Calculated properties

compound; symmetry; case; method; remark; result
a-GaZnO (Ga:Zn = 2:1); -; "O atom (bonded to 3 Ga; 2.95 Å from the defect) at an O vacancy holding one H (charge -1; as H on metal; the missing O was bonded to 2 Ga and 1 Zn; nearest metals Ga at 1.8 Å, Ga at 1.9 Å, Ga at 3.1 Å, Ga at 3.1 Å and Zn at 3.3 Å)"; r2SCAN; "such values missed their lab check; a learned potential made the glass; metals trap two of the electrons"; "nuclear quadrupole coupling constant C_Q of ¹⁷O 4.61 MHz; EFG asymmetry parameter η 0.64"
ZrN(100) + 9.5 Cl/nm² (adsorbed on the bare surface); -; surface unit cell of 0.84 nm²; r²SCAN+rVV10; -; number of back bonds broken in the simulation cell 0
clean (10-10) surface of β-Si3N4; -; "surface Si atom (bonded to 3 N, and to S of the adsorbate; 0.3 Å above the adsorbate-free surface's top heavy atom) beside intact adsorbed EtSH, adsorbate coverage of 0.76 per nm²"; PBEsol ΔSCF on r²SCAN+rVV10 geometries; its lab check passed, but had no case like this; "EB(Si 2p3/2) (adsorbate-free surface E_vac = 0, calibrated to one experimental line) 107.90 eV; Si 2p3/2 chemical shift referenced to the substrate's own Si 2p3/2 line 0.63 eV"
the aqueous cleavage of the Si-N bond of Si(CH3)(NH2)2-NHSiH3 (a cluster model of SiCN) by HF2⁻ with NH4⁺; -; 3 further explicit waters, etchant at 1 mol/L, its parts already together, associative path; r²SCAN-D4/SMD//B3LYP-D4; "this method missed its lab check; probably overstates the barrier, as another protonated group would leave first; another path, with a much lower barrier, may be taken instead; ωB97M-V's Si-N barriers are far below those from measured etch rates"; "Gibbs free energy of activation ΔG‡ at 25 °C for the greatest climb from the reactants or any previously reached minimum 33.1 kJ/mol; log10 of the pseudo-first-order Eyring rate constant per bond in s⁻¹ at 25 °C and 1 mol/L preassociated etchant 7.0"
bixbyite In2O3; Ia-3; N on O's site next to Sn on In's site, in its lowest form at each charge; HSE06; not checked against measurements; "lowest principal elastic dipole moment at charge 0 (positive sign: defect expands the lattice) -0.8 eV; middle principal value of the elastic dipole tensor Pij at q = 0 (positive = expands the crystal) -0.7 eV; P1 in the 0 charge state (elastic dipole principal values ordered P1 ≥ P2 ≥ P3, positive for dilatation of the crystal) 0.5 eV"
a-InGaO (In:Ga = 1:1); -; defectless; LAK on r²SCAN geometries; "such values missed their lab check; a learned potential made the glass"; "average magnitude of the ⁷¹Ga quadrupole coupling constant C_Q, maximum of 8 quenched samples 17.7 MHz; 1σ dispersion of the mean absolute C_Q(⁷¹Ga) over 8 quenched samples 0.9 MHz"
unsaturated bond on a Ge atom bonded to three other Ge atoms, close to the interface of HfO2 on Ge(001); -; 0.7 Å into the Ge from interface 2, the lower (001) face of Ge against HfO2, total charge 0, reaction: Ge• + HF → Ge-F + H; r2SCAN; "one path at one site in one model; not checked against measurements"; total-energy change from separated reactants to separated products 0.98 eV
a-InZnO (In:Zn = 5:1); -; "In atom (bonded to 5 O; 2.58 Å from the defect) at interstitial H (charge +1; as a hydroxyl; nearest metals In at 2.6 Å, In at 2.7 Å, In at 2.8 Å, In at 2.9 Å and In at 3.1 Å)"; HSE06 on r²SCAN geometries; "such values missed their lab check, which had only other elements; a learned potential made the glass"; C_Q(¹¹⁵In) -211 MHz
4-atom iron cluster on the (111) surface of iridium; -; not reacted with the substrate; r²SCAN+rVV10; this method missed its lab check; energy difference between heaped or upright and flat-lying structures (former minus latter) 1.42 eV
wurtzite GaN; No. 186; Mn_Ga-Sn_Ga, charge-state-specific ground-state geometry; HSE06; "a doubtful electronic state; not checked against measurements"; "(+1/0) charge transition level above the VBM at -1.5% hydrostatic volume change 1.293 eV; (+1/0) charge transition level above the VBM at +1.5% hydrostatic volume change 1.198 eV; CTL (+1/0) referenced to the valence band edge, +2% in-plane biaxial strain on (001) 1.170 eV; CTL (+1/0) from the valence band edge at -1% strain, [100] uniaxial loading, most favourable orientation 1.210 eV; CTL (+1/0) from the valence band edge at +1% strain, [100] uniaxial loading, most favourable orientation 1.238 eV"
3C-SiC; -; Ni_i center, q = +1, 1 unpaired spin, defect density 1e20 cm⁻³, without phonon-carrier scattering; HSE06 (partly with r²SCAN force constants) + T-matrix and Boltzmann transport; "the same calculation in r2SCAN missed its lab check on dopants that give free carriers; the defect's scattering is probably a little low; leaves out scattering by the defect's spin or reorientation"; "mean phonon-defect scattering rate τ⁻¹ at a frequency of 2 THz 0.86 ns⁻¹; mean phonon-defect scattering rate τ⁻¹ at a frequency of 3 THz 12 ns⁻¹; mean phonon-defect scattering rate τ⁻¹ at a frequency of 4 THz 410 ns⁻¹; mean phonon-defect scattering rate τ⁻¹ at a frequency of 6 THz 72 ns⁻¹; mean phonon-defect scattering rate τ⁻¹ at a frequency of 8 THz 69 ns⁻¹; mean phonon-defect scattering rate τ⁻¹ at a frequency of 12 THz 89 ns⁻¹"
CF2 adsorbed on fluorinated anatase TiO2(001) with 4.7 terminal F per nm²; -; molecular adsorbate, areal density 0.78 nm⁻²; r²SCAN+rVV10; "distant slab atoms move, so it may depend on the cell's size; the real surface's reconstruction is left out; at best metastable, as a reacted form is lower in r2SCAN+rVV10"; "Bader net charge on the adsorbed molecule or its fragments 0.17 e; adsorption-induced vacuum level shift 0.09 eV"
interstitial H in amorphous In-Ga-Sn oxide (In:Ga:Sn = 4:1:1); -; mean over sites; HISS; "a learned potential made the glass; not checked against measurements; some of its traps are shallow in r2SCAN, and may ionise in a larger cell"; "trap depth Ec − Et (+/-) -0.76 eV; position of the +1/-1 charge-state transition below the conduction band bottom, once each charge state has taken any downhill hop -0.73 eV"
hexagonal TaN; No. 187; Y_Ta center, element-rich limits at μi = μi(pure element) or where a vacancy formation energy reaches zero, other compounds neglected; r2SCAN; not checked against measurements; "dissolution energy of Y from bulk Y (Ta-rich) 1.69 eV; dissolution energy of Y from bulk Y (N-rich) -0.97 eV"
InGaZnO4 quenched into the amorphous state at 3 K ps⁻¹; -; O atom (bonded to 2 In and 1 Ga at 1.86 to 2.31 Å), defect-free, melt-quenched sample 6; HSE06 on r²SCAN geometries; "such values missed their lab check; a learned potential made the glass"; nuclear quadrupole coupling constant C_Q of ¹⁷O -3.02 MHz
Ta(110) (clean surface); -; "surface Ta atom (bonded to H and 10 Ta, and to N of the adsorbate; level with the adsorbate-free surface's top heavy atom) beside the adsorbed product of the step NH3 → NH2* + H* (NH3 dissociates at a bond to H), adsorbate coverage of 0.81 per nm²"; PBEsol ΔSCF on r²SCAN+rVV10 geometries; the product may have lower forms; "BE(Ta 4f7/2) relative to the Fermi edge with single-line experimental calibration 22.11 eV; Ta 4f7/2 chemical shift referenced to the substrate's own Ta 4f7/2 line 0.55 eV"
Rh(acac)3* ⟶ Rh(CH3C(O)CHC(CH2)O)(acac)2* + H* over Rh(111) at a precoverage of 15.9 Zn nm⁻²; -; 1.57 nm² cell, acac: acetylacetonate; rev-vdW-DF2; "this method missed its lab check on clean surfaces' barriers; it binds differently on the clean surface"; transition-state destabilization relative to the clean surface, both energies referenced to the gas (positive = less stable) 3.33 eV
orthorhombic HfO2; No. 29; Mg_Hf center, charge -1, spin 1/2, about C1 symmetry, nucleus: O with 3 Hf at 2.05 to 2.14 Å, 2.83 Å from the atom with the most spin; HSE06; "this charge is never the stable one; the electron may be partly the host's own"; p-orbital spin population in the atom's PAW sphere 0.014 electrons
Hf0.5Zr0.5O2:(Y,H) in the polar Pca2₁ phase, 3.12% cation-site Y and 1.56% anion-site H; -; cell relaxed to zero stress, single Zr16Hf15YO63H SQS, all units switched together through Pbcm, oxygen penetrating the cation planes; PBEsol; not checked against measurements; "barrier height for polarization switching 147.6 meV per formula unit; relative energy of the reversed state (initial state = 0, dopants not redistributed) 0.6 meV per formula unit; c-axis spontaneous polarization, half the polarization change on switching 66.5 μC/cm2"
monoclinic ZrO2; -; Pt_Zr center, spin magnetic moments of 1 and 0 μB in charge states -3 and -4, respectively, metastable in charge state -3; r²SCAN + one-dimensional multiphonon theory with HSE06 coupling; "it has rearranged away from the named sites; one charge is never the lowest (negative U); the repulsion is overstated; such values missed their lab check badly, and real capture can be far faster"; electron capture cross section by direct multiphonon emission at 300 K for the defect in charge state -3 1.9e-20 cm²
an intermediate of the gas-phase ligand exchange TaH(CH3O)4 + BH3 → TaH2(CH3O)3 + BH2OCH3; -; singlet, with both the old and the new bonds; ωB97X-D3(BJ); -; "r_Ta–O (bond cleaved in the reaction) 2.10 Å; bond order (Mayer) of the Ta–O bond broken on going from reactants to products 0.54; r_B–H (bond cleaved in the reaction) 1.28 Å; bond order (Mayer) of the B–H bond broken on going from reactants to products 0.66; separation of the tantalum and hydrogen atoms between which the reaction forms a bond 2.04 Å; tantalum-hydrogen bond order from Mayer analysis for the bond that the reaction forms 0.31"
α-cristobalite SiO2(101) with 4.9 OCH3 per 100 Å²; -; etch step (*O)3Si(OCH3) + HF(g) + HF(g) → (*O)2SiF(OCH3) + *OH + HF(g) (HF breaking the Si-O back bond, with a second HF as the proton's relay), 1.63 nm² supercell; HSE06-D3(BJ)//r²SCAN+rVV10; "r2SCAN+rVV10 missed its lab check on barriers; a better way to the gas may need less"; overall activation barrier including desorption (largest uphill energy difference from any state to a later one) 1.42 eV
cubic LiF; No. 225; tensile axis ∥ [110], all other σij = 0; r2SCAN; past the first instability in r2SCAN; "shortest Li–F bond length at peak stress among bonds present in the unstrained crystal 1.86 Å; max. Li-F interatomic distance at max. stress (zero-strain neighbor list) 2.27 Å"
model 2 of the amorphous SiO2/amorphous InGaZnO4 heterostructure; -; "Zn atom (bonded to 3 O at 1.90 to 2.11 Å and 1 N at 1.96 Å; bonded to the added N; 1.3 Å into the amorphous InGaZnO4 from the interface) at an O vacancy with added N (charge +1; 2.2 Å into the amorphous InGaZnO4 from the interface) in a stack"; HSE06 ΔSCF; "atoms' shifts narrowly missed their lab check; one small model of the interface; includes a wider rearrangement of the stack; atoms move off their sites"; Zn 2p core-level shift (CLS) referenced to the same atom in the defect-free cell 0.15 eV